DFT results

We ran r2SCAN+rVV10 on the reaction N-Zr(NMe2)3* + N2H4 → N-Zr(NMe2)2(NHNH2)* + HNMe2 (co-reactant's ligand exchange; following N-H* + Zr(NMe2)4 → N-Zr(NMe2)3* + HNMe2; the grafted Zr is bonded to one NH and one NH2 of the surface) on β-Si3N4(0001) functionalized with 6.0 NH2 and 6.0 NH per square nanometer (in-plane supercell area of 1.50 nm²) and found that its highest occupied level of the slab (after the step, with any gaseous product gone, relative to vacuum) is -4.21 eV, its lowest unoccupied level of the slab (after the step, with any gaseous product gone, relative to vacuum) is -0.95 eV and its change in the cell's outward dipole (after the step, with any gaseous product gone, from the surface before the step) is 0.18 e Å. When the etch step (*O)3Si(CH3) + HF(g) + H2O(g) → (*O)3SiF + CH4(g) + H2O(g) (HF replacing CH3, with H2O as the proton's relay) on (101) face of α-cristobalite SiO2 carrying 4.9 Si-CH3 per nm² (simulation cell of 1.63 nm²) is calculated with r2SCAN+rVV10, the highest occupied level of the slab (before the step, relative to vacuum) is -7.32 eV, the lowest unoccupied level of the slab (before the step, relative to vacuum) is -0.65 eV and the change in the cell's outward dipole (at the transition state, from the surface before the step) is 0.13 e Å. When the reaction O-H* + ZrBr4 → O-ZrBr3* + HBr (first ligand exchange) on hydroxylated monoclinic HfO2(-111), with 2.3 terminal OH and 2.3 bridging OH per nm² (1.31 nm² cell) is calculated with r2SCAN+rVV10, the highest occupied level of the slab (before the step, relative to vacuum) is -7.02 eV and the lowest unoccupied level of the slab (before the step, relative to vacuum) is -2.18 eV. We ran r2SCAN+rVV10 on the etch step Br2(g) → Br (on a further Si and a further Si) + Br (on a further Si), with the surface's Si-Si parted (the first reaction of Br2 near the Si-Si back bond of (*Si)2SiBr2; once the site has reacted with 1 HBr) on Si(100)-2×1 with the dangling bond of every dimer atom saturated by one H (simulation cell of 1.18 nm²) (remark: its k-points omit Γ, so the gap may be too wide) and found that its highest occupied level of the slab (before the step, relative to vacuum) is -5.41 eV and its lowest unoccupied level of the slab (before the step, relative to vacuum) is -3.68 eV. We ran r2SCAN+rVV10 on the etch step (*Ge)(*Si)(*SiH)GeH + H2O(g) → (*Si)(*SiH)GeH(OH) + *GeH (H2O breaking the Ge-Ge back bond) on hydrogen-passivated Si0.5Ge0.5(100)-2×1 surface with a single H bonded to every dimer atom (Ge bound before reaction to one H (1.54 Å), two Si (2.40 and 2.46 Å) and another Ge (2.44 Å), of which the 2.44 Å bond breaks, 1.22 nm² in-plane cell) (remark: its k-points omit Γ, so the gap may be too wide; one random arrangement of the alloy) and found that its highest occupied level of the slab (before the step, relative to vacuum) is -5.06 eV and its lowest unoccupied level of the slab (before the step, relative to vacuum) is -3.38 eV. We ran r2SCAN+rVV10 on the etch step (*Ge)(*GeH)2Ge• + CH3F(g) → (*Ge)(*GeH)2GeF + CH3(g) (the dangling bond taking F from CH3F) on H-Ge(110) surface with each top Ge atom singly terminated (simulation cell of 1.36 nm²) (remark: its k-points omit Γ, so the gap may be too wide) and found that its highest occupied level of the slab (before the step, relative to vacuum) is -4.88 eV, its lowest unoccupied level of the slab (before the step, relative to vacuum) is -4.07 eV and its highest occupied level of the slab (after the step, with any gaseous product gone, relative to vacuum) is -5.18 eV.